DFT results

| crystal | symmetry | system | experiment | theory | remark | result |
|---|---|---|---|---|---|---|
| YScN2 | P4/mmm | (110) surface, 11.8 Å film | - | HSE03 | - | ionization potential 3.66 eV |
| SnPt3S4Se4 | No. 10 | - | - | rVV10 | - | shear modulus (Hill average) 27.67 GPa; Young's modulus (Hill average) 69.30 GPa |
| FeNi4 | No. 71 | (001) surface, film 6.1 angstroms in thickness | - | PW91 | - | magnetic moment 1.03 μB/atom |
| TaNbC2 | No. 156 | vanadium incorporated on the Ta sublattice, on 1 of 9 sublattice sites | - | DFT (PBEsol) | - | substitution energy 0.42 eV |
| ScNi2Si2 | No. 139 | neutral antisite Ni on the Si sublattice, 25 atoms per supercell, pure elements as reference | - | DFT (PBE) | - | formation energy 1.47 eV |
| CoCuSi4 | No. 166 | - | - | SevenNet-0 (machine-learned potential) | doubtful: it relaxed to a cell whose proportions differ from the given one's by over 8% | elastic constant C44 16.39 GPa |
| Na2Li2Ta3NbO12 | No. 146 | - | - | MACE-MPA-0 (machine-learned potential) | - | formation energy -2.77 eV/atom |
| FeMo2 | No. 164 | (11-20) surface, film 6.5 angstroms in thickness | - | DFT (PBEsol) | - | density of states within about 0.2 eV of the Fermi level 1.017 states/eV per atom; spin polarisation near the Fermi level -15.79 %; largest spin moment on one atom 2.426 μB |
| marcasite-type ruthenium diantimonide | No. 58 | neutral interstitial H, 24-atom supercell, Ru-rich conditions | - | DFT (PBE) | - | formation energy 0.47 eV |
| W5Mo | No. 65 | (010) surface, film 6.8 angstroms in thickness | - | DFT (PBEsol) | - | work function 4.95 eV |
| InBP2 | P3m1 | - | - | r2SCAN meta-GGA | - | lattice constant a 3.645 Å; lattice constant c 6.316 Å |
| BaAl4 | No. 139 | Zn incorporated on the Al sublattice (5-fold site), on 1 of 20 sublattice sites | - | DFT (PBEsol) | - | density of states within about 0.4 eV of the Fermi level 0.277 states/eV per atom |
| Ca2Pd3Ge | No. 166 | Zr incorporated on the Ca sublattice, 12.5% Zr substitution | - | r2SCAN meta-GGA | - | density of states within about 0.4 eV of the Fermi level 0.448 states/eV per atom |
| BaGa4Sn | No. 156 | (11-20) surface, film 7.1 angstroms in thickness | - | DFT-LDA | doubtful: it includes the strain energy of another functional's geometry | surface energy 0.62 J/m2 |
| Ta2TiC3 | No. 164 | (10-10) surface, film 10.8 angstroms in thickness | - | DFT (PBEsol) | - | density of states within about 0.2 eV of the Fermi level 0.303 states/eV per atom |
| CdPdO2 | No. 53 | (110) surface, film 3.5 angstroms in thickness | - | HSEsol | - | ionization potential 6.51 eV |
| CsTlSnCl6 | No. 216 | - | - | r2SCAN meta-GGA | - | energy of mixing from Tl2SnCl6 and Cs2SnCl6 in the Fm-3m structure 5.740 meV/atom |
| NbSiAs | No. 129 | (100) surface, film 5.3 angstroms in thickness | - | DFT (PBE) | - | work function 4.51 eV |
| Cs4HgCdTe2 | No. 166 | neutral antisite Hg on the Cd sublattice, -2% biaxial strain in the (0001) plane (cubic {111}), 32-atom supercell | - | HSE06 hybrid DFT | - | theoretical widest gap near the Fermi level 2.276 eV; theoretical gap between filled and empty levels 2.276 eV |
| TiNb2TaC4 | No. 10 | neutral vacant Ti site, 32 atoms per supercell, pure elements as reference | - | PET-OMat-S (machine-learned potential) | - | formation energy 5.33 eV |
| CdSnS3 | R3m | sheet, 3 layers | - | DFT-LDA | - | density of states within about 0.2 eV of the Fermi level 0.269 states/eV per atom |
| bcc tungsten | - | (311) surface, film 3.8 angstroms in thickness | - | DFT (PBE) | - | density of states within about 0.2 eV of the Fermi level 0.904 states/eV per atom |
| O3-sodium cobalt oxide | - | (11-20) surface, film 8.7 angstroms in thickness | - | WC | doubtful: it includes the strain energy of another functional's geometry | surface energy 1.89 J/m2 |
| MgCd3SnSiO8 | No. 160 | - | - | DFT (PBEsol) | - | density 6.183 g/cm³; mean distance to the nearest neighbour 1.921 Å; lattice constant a 6.153 Å; lattice constant c 15.64 Å; mean distance from Mg to its 6 nearest neighbours 2.170 Å; mean distance from Cd to its 6 nearest neighbours 2.290 Å |
| SrCu2O2 | No. 141 | N incorporated on the O sublattice, 12.5% N substitution | - | r2SCAN meta-GGA | - | net spin moment of the cell 1 μB; largest spin moment on one atom 0.327 μB |
| molybdenum mononitride (MoN) | No. 194 | - | MoN (phase not stated): formation enthalpy = -70 kJ/mol | DFT-LDA | - | formation energy -0.84 eV/atom |
| cesium monosilicide (CsSi) | No. 63 | (001) surface, film 9.7 angstroms in thickness | - | DFT (PBEsol) | - | work function 1.90 eV |
| o-hafnium oxide | No. 29 | (100) surface, film 10.4 angstroms in thickness | - | DFT (PBEsol) | - | mean distance to the nearest neighbour 2.002 Å; distance between the film's outermost nuclei 10.13 Å; shortest distance between two atoms 1.960 Å |
| In2Ga3AlP6 | No. 8 | Si incorporated on the P sublattice (site 6 of 6), 8.33% Si substitution | - | DFT (PBEsol) | - | theoretical widest gap near the Fermi level 0.973 eV; theoretical gap between filled and empty levels 0.000 eV |
| rock salt strontium sulfide | No. 225 | Na incorporated on the Sr sublattice, on 1 of 16 sublattice sites | - | DFT (PBE) | - | lattice constant a 6.051 Å; mean distance from the doped site to its 6 nearest neighbours 3.060 Å; change in volume per atom -0.448 % |
| BaSrZr2O6 | No. 121 | - | - | DFT (PBE) | - | highest zone-centre vibration of the computed cell 764.0 cm⁻¹; shear modulus (Hill average) 87.97 GPa; Young's modulus (Hill average) 218.9 GPa; elastic constant C11 239.9 GPa; elastic constant C12 77.28 GPa; elastic constant C13 88.54 GPa |
| CrFeTe2 | No. 164 | - | - | DFT (PBE) | - | density of states within about 0.2 eV of the Fermi level 0.456 states/eV per atom; mean Fermi velocity 3.956 10⁵ m/s; spin polarisation near the Fermi level 76.97 %; largest spin moment on one atom 3.593 μB |